When Cu2HgSnSe2S2 [Fmm2, No. 42] is calculated with HSE12 (remark: doubtful: it includes the strain energy of another functional's geometry), the excess enthalpy over a mechanical mixture of I-42m Cu2HgSnSe4 and I-42m Cu2HgSnS4 is 6.234 meV per atom.